Computed values

r2SCAN meta-GGA run on LaAgInGa (F-43m), (110) surface, 7.5 Å film (remark: doubtful) finished: electron work function = 3.69 eV